First-principles data

| Formula | Space group | Case | Theory | Remark | Result |
|---|---|---|---|---|---|
| gaseous Ge(OAc) | - | name: (acetato)germanium | ωB97M-V//ωB97X-D3(BJ) | not checked against measurements | adiabatic IE 6.68 eV |
| Pb | Fm-3m | J ⟂ [110] within the (001) surface plane, single crystal, Fuchs-Sondheimer-type diffuse surfaces with p = 0 | r²SCAN + a Boltzmann size-effect model | the phonons aren't converged; the lattice has imaginary phonons at 295 K in one or more functionals | electrical resistivity as a 5 nm thin film at 295 K 29.1 μΩ·cm; electrical resistivity as a 10 nm thin film at 295 K 23.3 μΩ·cm; electrical resistivity as a 20 nm thin film at 295 K 20.4 μΩ·cm |
| α-cristobalite SiO2(101) with 4.9 single silanols per nm² | - | etch step (*O)3Si(OCH3) + H2O(g) → (*O)2Si(OCH3)(OH) + *OH (H2O breaking the Si-O back bond), 1.63 nm² cell | RPBE//r²SCAN+rVV10 | not checked against measurements | reactant adsorption energy (negative if bound) -0.35 eV; energy of the product state with respect to the non-interacting reactants 1.26 eV; reaction energy at the most favourable site found (product relative to separated reactants) 0.25 eV |
| the reaction AlClF* → AlCl* + F* on Al-terminated RuAl(100) | - | - | harmonic transition-state theory on r²SCAN+rVV10//rev-vdW-DF2 | the same calculation in rev-vdW-DF2 missed its lab check on barriers | log₁₀ of the forward rate constant k_f (s⁻¹) at 200 °C 4.2; log₁₀ of the forward rate constant k_f (s⁻¹) at 300 °C 5.7; log₁₀ of the forward rate constant k_f (s⁻¹) at 400 °C 6.8; lg(k_rev/s⁻¹) at 300 °C, site-normalised, unit coverages 10.0 |
| 2×1-reconstructed Si(100) surface with each dimer atom capped by a single hydrogen atom | - | reaction Si-H* + TaCl5 → Si-TaCl4* + HCl (ligand exchange on a hydrogen-ended surface), in-plane supercell area of 1.18 nm² | transition-state theory on r²SCAN+rVV10 | not checked against measurements | log10 of the rate constant (s⁻¹) for reaction from the adsorbed state at 300 °C 1.4; log10 of the rate constant (s⁻¹) for reaction from the adsorbed state at 400 °C 3.2 |
| hydrogenated amorphous silicon nitride (SiN:H) with 20% H (modelled as Si44N62H26) | - | one Kr atom, at one cell's bottleneck, in a ring of 7 Si and 7 N atoms, centred 1.71 Å from the nearest atom of the undisturbed glass, closest contact Kr to H 2.42 Å | r²SCAN+rVV10 | the glass is a bond-switching model; bonds of the glass change | jump distance 5.9 angstrom; greatest start-to-end displacement of an atom of the glass matrix in the activated hop 1.1 angstrom; single-jump E_a from the less stable side (coarser settings) 1.92 eV; single-jump E_a from the more stable side (coarser settings) 2.63 eV |
| amorphous In-Ga-Zn oxide (In:Ga:Zn = 1:1:2) | - | Ga atom (bonded to 4 O; 3.55 Å from the defect) at an O vacancy holding one H (charge +1; as H on metal; the missing O was bonded to 1 In, 1 Ga and 2 Zn; nearest metals In at 2.0 Å, Zn at 2.3 Å, Zn at 2.4 Å, Ga at 2.7 Å and Zn at 3.5 Å) | DFT (r2SCAN) | not checked against measurements; a learned potential made the glass; includes a lasting rearrangement of the glass; without the cell's charged background, about 0.2 eV higher per unit of positive charge; with the core hole its sign may differ | initial-state ΔBE(Ga 1s) vs. the Ga mean in the defect-free film -0.36 eV; Ga 1s binding energy shift in the initial-state approximation, relative to the same atom without the defect -0.06 eV |
| the aqueous cleavage of the Sc-N bond of Sc(OH)2(H2O)-NHSc(OH)2(H2O) (a cluster model of ScN) by HF with H3O⁺ | - | 3 further explicit waters, etchant at 1 mol/L, its parts already together, a path on which the metal first binds the new group | r²SCAN-D4/SMD//B3LYP-D4 | this method missed its lab check; rough, as its top isn't a saddle; the metal has fewer neighbors than in many solids, so may react far more easily than its film; the metal may hold too few waters; ωB97M-V's barriers on metals are below measured ones; forms with a further bridge, which can be much lower, were left out | Gibbs energy of activation at 25 °C taken as the largest increase from the reactants or any preceding minimum 63.0 kJ mol⁻¹; per-bond log10 TST rate (rate in s⁻¹) for 1 M preassociated etchant at T = 25 °C 1.8 |
| amorphous-phase Ta2O5 | - | one N2 molecule, passing through a ring of 5 Ta and 5 O at one periodic cell's bottleneck, centred 1.86 Å from the nearest atom of the undisturbed structure, closest contact 2.59 Å between N of the gas and O of the glass | r²SCAN+rVV10 | not checked against measurements; a learned potential made the glass | activation energy of permeability (peak of the lowest-barrier path across the glass, gas-phase reference) 1.29 eV; diffusion activation energy E_D (maximum along the most favourable pathway through the glass, measured from the most stable site) 1.37 eV; zero-point energy (ZPE) correction to the energy barrier for permeation 0.05 eV |
| single rhodium atom supported on bare α-Al2O3(0001) | - | - | transition-state theory on PBEsol with r²SCAN+rVV10's prefactor | the same calculation in r2SCAN+rVV10 missed its lab check on barriers | hopping rate per path in the easiest direction at 25 °C 62000 s⁻¹; hopping rate per path in the easiest direction at 100 °C 2.1e+06 s⁻¹; hopping rate per path in the easiest direction at 250 °C 1.1e+08 s⁻¹; hopping rate per path in the easiest direction at 400 °C 1e+09 s⁻¹ |
| amorphous HfO2 with 6.7×10¹⁴ OH/cm² | - | reaction O-[C4H12NSi]* + MoCl5 → O-MoCl4* + [C4H12NSi]Cl at a full inhibitor layer of bis(dimethylamino)dimethylsilane (bound by SiMe2(NMe2)2 + H* → SiC4H12N* + C2H7N; 1.7 per nm²), 10 Pa gas pressure, 1.19 nm² cell | transition-state theory on rev-vdW-DF2//r²SCAN+rVV10 | not checked against measurements; an unconfirmed saddle; one patch of a glass that a learned potential made; other bonds change too; with estimated vibrations | lg(r_net / s⁻¹) per site, competing pathways excluded, T = 250 °C -2.4; lg(r_net / s⁻¹) per site, competing pathways excluded, T = 400 °C -2.2; lg(r_net / s⁻¹) per site, competing pathways excluded, T = 550 °C -2.1 |
| bilayer of WSSe (S-W-Se from the bottom) on WSSe (Se-W-S from the bottom) midway between AbA BcB and AbA CaC stacking | - | stacking listed bottom to top, anions in uppercase, symmetric dual-gate doping, electronic temperature 300 K, fixed atomic positions | DFT (LDA) | not checked against measurements | F_elec w.r.t. AbA BcB stacking at a 2D hole density of 3×10¹³ cm⁻² 21.16 meV per unit cell; F_elec w.r.t. AbA BcB stacking at a 2D hole density of 1×10¹³ cm⁻² 20.00 meV per unit cell; F_elec w.r.t. AbA BcB stacking at a 2D hole density of 0.3×10¹³ cm⁻² 19.48 meV per unit cell; electronic free energy relative to AbA BcB stacking with no carriers 19.25 meV per unit cell; electronic free energy relative to AbA BcB stacking at an electron density of 0.3×10¹³ cm⁻² 19.27 meV per unit cell; electronic free energy relative to AbA BcB stacking at an electron density of 1×10¹³ cm⁻² 19.30 meV per unit cell |
| gaseous Ir(NMe2)2 | - | name: bis(dimethylamido)iridium | ωB97M-V//ωB97X-D3(BJ) | - | lowest-energy spin multiplicity 2 |
| the reaction Ru(acac)3(g) + 9 (CH3)2NNH2(g) → Ru(s) + 9 CH3NCH2(g) + 9 HCN(g) + 6 CO(g) + 39/2 H2(g) | - | acac: acetylacetonate | RPBE//rev-vdW-DF2 | this method missed its lab check, putting depositions too far uphill | electronic contribution to the reaction energy 19.80 eV; ΔG_rxn (200 °C, each gas at 1 bar) -9.13 eV; ΔG_rxn (300 °C, each gas at 1 bar) -13.95 eV; ΔG_rxn (400 °C, each gas at 1 bar) -18.83 eV |
| V2AlC | P6_3/mmc | vacancy-mediated Cu diffusion, occupying the Al lattice site, associated with a missing Al atom | RPBE on r²SCAN geometries | the same calculation in r2SCAN missed its lab check; diffusion in real samples may be far faster | equilibrium-vacancy diffusion activation energy with μ_Al set to bulk Al 3.54 eV |
| isolated Cu⁰–Hg⁰ atom pair | - | state: lowest found, energy reference: free atoms | scalar-relativistic ωB97M-V | not checked against measurements | two-body interaction energy at 0.8 Å separation 482.2 eV; two-body interaction energy at 0.9 Å separation 296.4 eV; two-body interaction energy at 1 Å separation 187.4 eV; two-body interaction energy at 1.1 Å separation 120.4 eV; two-body interaction energy at 1.2 Å separation 77.83 eV; two-body interaction energy at 1.3 Å separation 50.11 eV |
| face-centered cubic Rh | - | vacancy-assisted diffusion of substitutional Ni on Rh sites, path: the lowest for long-range travel | RPBE | the same calculation in PBEsol missed its lab check | lowest principal component of the activation elastic dipole tensor, transition state minus the orientation average of the ground state (positive if the crystal expands) -0.3 eV; second-largest eigenvalue of the migration dipole tensor P_sad − ⟨P_gs⟩, ground state averaged over its orientations, positive sign for dilation 0.9 eV; max. principal value of the migration dipole tensor, transition state minus orientational average of the ground state (> 0 for expansion) 10.0 eV |
| 2H-MoS2 | - | Ta_{Mo} | hybrid DFT (HSE06) | spin-orbit coupling matters here, and is left out; may be too deep; less sure for a partly filled d or f shell; this method missed its lab check | acceptor level (0/−) above E_v 0.13 eV; acceptor level (0/−) below E_c 1.32 eV |
| bare anatase TiO2(101) | - | surface O atom (bonded to Ti, and to Mo of the adsorbate; 0.3 Å above the adsorbate-free surface's top heavy atom) beside reacted MoF6 (split into F5Mo (on O and Ti) and F (on Ti)), coverage 0.86 per nm² | r²SCAN on r²SCAN+rVV10 geometries | other products may be lower; less sure, as electrons probably drifted into a level that the hole pulls down | atoms-in-molecules (AIM) charge on O with the core vacancy present and its charge counted -0.62 e |
| bare TiN(100) versus methylated amorphous SiO2 (a model of SiOCH), with 2.8 Si-CH3 and 1.4 OH per nm² | - | initial uptake of bis(ethylcyclopentadienyl)ruthenium after the inhibitor trimethoxy(phenyl)silane (100 Pa; a full layer wherever it stays), precursor at 10 Pa | transition-state theory on optB88-vdW//r²SCAN+rVV10 (no better than guessing on published processes) | r2SCAN+rVV10 missed its lab check on sticking probabilities; first steps on ideal surfaces, not a film's selectivity; one patch of a glass that a learned potential made; the limits are for a further step that takes 1 s or no time; the slab may have a lower form; this approach missed its lab check on selectivity; uptake on SiOCH may be too high; uptake on TiN(100) may be too low | lower limit of log10(uptake rate on TiN(100) / uptake rate on SiOCH) at 250 °C 8.8; lower limit of log10(uptake rate on TiN(100) / uptake rate on SiOCH) at 350 °C 6.6; upper limit of the common logarithm of the ratio of the uptake rate on the (100) surface of TiN to that on SiOCH at 250 °C 11.1; upper limit of the common logarithm of the ratio of the uptake rate on the (100) surface of TiN to that on SiOCH at 350 °C 8.6 |
| Si0.5Ge0.5(100) 2×1 with a single H bonded to each dimer atom | - | etch step (*Ge)GeF3 + HF(g) → *GeH + GeF4(g) (HF breaking the last Ge-Ge back bond; once the site has reacted with 2 HF), surface area of 1.22 nm² per cell | transition-state theory on RPBE//r²SCAN+rVV10 | r2SCAN+rVV10 missed its lab check on barriers; a lower path may exist; one random arrangement of the alloy | log10 of the gas-surface reaction rate per open site in s⁻¹ at 1 Torr and 25 °C, gas phase as the initial state -31.6; log10 of the gas-surface reaction rate per open site in s⁻¹ at 1 Torr and 250 °C, gas phase as the initial state -16.9; log10 of the gas-surface reaction rate per open site in s⁻¹ at 1 Torr and 600 °C, gas phase as the initial state -9.0 |
| gas-phase reaction CoCp(CO) + SiH3OH → CoH(OSiH3)Cp(CO) | - | second reactant: a molecular model of a lone silanol, in its smallest model; surface modeled: silica | ωB97X-D3(BJ) | - | change in entropy from reactants to products at 298 K and 1 bar -188.5 J/(mol K); change in zero-point energy on reaction 4.3 kJ mol⁻¹ |
| Ni(Me-amd) adsorbed on Al/Ni-terminated NiAl(110) precovered with 5.3 Al(CH3) per nm² | - | 0.94 nm² cell, Me-amd: N,N'-dimethylacetamidinate | rev-vdW-DF2 | this method missed its lab check on clean surfaces; an adsorbed state may be short-lived | E_f (vs. Ni(s), CH4(g), NH3(g), H2(g)) 4.24 eV; adsorption energy difference from the bare surface (positive if weaker) 0.33 eV |
| O vacancy near the interface of SiO2 on Si3N4 | - | 0.2 Å into a-Si3N4 from interface 1, 2 Si neighbors, E_F = E_VBM(a-Si3N4), O2 molecule reference | hybrid DFT (HSE06) | one site in one model; not checked against measurements | formation energy (q = 0) 5.11 eV |
| aqueous-phase reaction of H2O with Si(SiH3)2(OH)-SiH3 (Si cluster model) that breaks the Si-Si bond | - | 1 further explicit water, in pure water, direct path with no adduct | PBE0-D3(BJ)/SMD//B3LYP-D4 | this method missed its lab check | Gibbs free energy of the reactant complex relative to the separated reactants at 25 °C 8.2 kJ mol⁻¹; Gibbs energy of the transition state relative to the separated reactants (Si-O forms, Si-Si breaks and H transfer, 25 °C) 129.6 kJ/mol; product-complex free energy at 25 °C, referenced to the free reactants -50.7 kJ mol⁻¹ |
| zinc-blende AlAs | - | P_{Al}, neutral, defect concentration 1 × 10²⁰ cm⁻³ | PBEsol (partly with r²SCAN force constants) + T-matrix and Boltzmann transport | the same calculation in r2SCAN missed its lab check; from a small supercell, whose images affect the defect strongly; the force constants are rough | lattice thermal conductivity reduction at 300 K 67 %; defect contribution to the thermal resistivity at 300 K 28 m K/kW |
| CFO(a) → CF(a) + O(a) on the Ir(211) facet | - | - | rev-vdW-DF2 | not checked against measurements | energy of reaction with all species adsorbed separately -0.08 eV |
| amorphous InGaZnO4 | - | O atom (neighbours Ga at 1.84 Å (which has 3 O), Zn at 1.95 Å (5 O), Zn at 1.98 Å (5 O); 2.53 Å from the defect) at an O vacancy (charge 0; the missing O was bonded to 1 In, 1 Ga and 2 Zn; nearest metals Ga at 1.5 Å, Zn at 1.7 Å, In at 2.3 Å, Zn at 2.6 Å and Zn at 3.3 Å) | DFT (r2SCAN) | such values missed their lab check; a learned potential made the glass | C_Q (e²qQ/h) of ¹⁷O -3.73 MHz; EFG asymmetry parameter η 0.85 |
| NH2/H-terminated AlN(10-10) (one NH2 per surface Al, one H per surface N) | - | reaction N-H* + BCl3 → N-BCl2* + HCl (first ligand exchange), in-plane supercell area of 0.93 nm² | HSE06-D3(BJ)//r²SCAN+rVV10 | r2SCAN+rVV10 missed its lab check on barriers; a lower path may exist | activation energy from the adsorbed state 0.25 eV; transition-state energy relative to the separated reactants -1.59 eV; reverse barrier (from an intermediate) 0.24 eV; overall barrier E_b (biggest climb from any state to a downstream state, up to and including desorption) 1.31 eV |
| isolated F⁰–K⁰ atom pair | - | lowest-lying state found, unrestricted orbitals | scalar-relativistic ωB97M-V | unlike r2SCAN's | number of spin-up minus spin-down electrons with the atoms 0.125 Å apart 2; number of spin-up minus spin-down electrons with the atoms 0.15 Å apart 2; number of spin-up minus spin-down electrons with the atoms 0.2 Å apart 2; number of spin-up minus spin-down electrons with the atoms 0.25 Å apart 2; number of spin-up minus spin-down electrons with the atoms 0.3 Å apart 2; number of spin-up minus spin-down electrons with the atoms 0.35 Å apart 2 |
| single As-for-Sc substitution 0.2 Å under the mixed Al–Sc termination of Al3Sc(111) | - | optimized geometry has As off its nominal site | rev-vdW-DF2 | - | As z-coordinate relative to the top atoms of the clean slab (positive towards vacuum) 0.22 angstrom; off-centre displacement of the arsenic atom 0.89 angstrom; distance from the arsenic atom to its nearest aluminum neighbor 2.52 angstrom; Bader charge on As -1.49 e; maximal displacement magnitude among host atoms 0.26 angstrom |
| single As-for-Co substitution 2.1 Å under the mixed Al–Co termination of CoAl(110) | - | - | BEEF-vdW on rescaled rev-vdW-DF2 geometries | the same calculation in rev-vdW-DF2 missed its lab check on pure metals; metastable, as a structure with a displaced host atom lies over 1 eV lower | As_Co defect formation energy with chemical potentials from gas-phase AsH3 minus 3/2 H2 for As and the ferromagnetic elemental solid for Co 1.34 eV; segregation energy relative to the equivalent site 4.1 Å below the surface (negative if this site is favored) -1.03 eV |